DFT results

Ti3Nb3Ge2Si (P-62m) / r2SCAN meta-GGA / zz component of the Si electric-field-gradient tensor in its principal axis system -2.61 ×10²¹ V/m² / silicon electric field gradient (EFG) asymmetry parameter 0.00
CaMg2Cu (Cmcm) / r2SCAN meta-GGA / zz component of the Ca electric-field-gradient tensor in its principal axis system 1.64 ×10²¹ V/m² / calcium electric field gradient (EFG) asymmetry parameter 0.37 / magnitude of CQ(Ca) 1.62 MHz / highest nuclear quadrupole resonance frequency of calcium 0.342 MHz / zz component of the Mg electric-field-gradient tensor in its principal axis system -0.83 ×10²¹ V/m² / magnesium electric field gradient (EFG) asymmetry parameter 0.79
Ti2Ir5Ge (Pbam) / r2SCAN meta-GGA / zz component of the Ti electric-field-gradient tensor in its principal axis system -1.47 ×10²¹ V/m² / titanium electric field gradient (EFG) asymmetry parameter 0.23 / magnitude of CQ(Ti) 8.79 MHz / highest nuclear quadrupole resonance frequency of titanium 1.87 MHz / zz component of the Ge electric-field-gradient tensor in its principal axis system 6.15 ×10²¹ V/m² / germanium electric field gradient (EFG) asymmetry parameter 0.92
AgZnF4 (P2_1/c) / r2SCAN meta-GGA / zz component of the Ag electric-field-gradient tensor in its principal axis system -15.5 ×10²¹ V/m² / silver electric field gradient (EFG) asymmetry parameter 0.81 / zz component of the Zn electric-field-gradient tensor in its principal axis system -1.99 ×10²¹ V/m² / zinc electric field gradient (EFG) asymmetry parameter 0.24 / magnitude of CQ(Zn) 5.86 MHz / highest nuclear quadrupole resonance frequency of zinc 1.74 MHz